Computed values

crystal	symmetry	system	method	lowest optical phonon at the zone centre (negative if imaginary) [cm⁻¹]
ZrHfSi2O8	C222, No. 21	-0.5% uniaxial strain parallel to [100]	PET-OMAD-S (machine-learned potential)	101.9
SnSe2	-	free-standing 2D crystal, in-plane strain: -1.5%, biaxial	MACE-MPA-0 (machine-learned potential)	112.6
VWF6Cl2	Fm-3m, No. 225	-	PET-OMat-S (machine-learned potential)	41.74
t-Te	-	applied [1-100]–[11-20] shear of +1.5%	DFT-LDA	78.51
Sb2Te3	R-3m, No. 166	under 8 GPa	PET-OMAD-S+D3(BJ) (machine-learned potential)	72.50
β-HfNBr	-	-	r2SCAN+rVV10	84.12
ZnMgSe2	R3m, No. 160	-0.75% (0001) biaxial strain	PET-MAD-S 1.6 (machine-learned potential)	54.92
KLiTe2	P63/mmc	at 6 GPa	DFT (PBEsol)	-28.75
cubic Laves phase Ni2La	-	+1% (111) biaxial strain	MACE-MPA-0 (machine-learned potential)	88.25
HgCuPb2O4	P4/mmm, No. 123	-	PET-OMat-S (machine-learned potential)	-74.18
Co2RuNb	Pmm2, No. 25	-	PET-OMat-S (machine-learned potential)	101.4
zinc blende CuBr	-	+2% uniaxial strain parallel to [111]	r2SCAN meta-GGA	130.6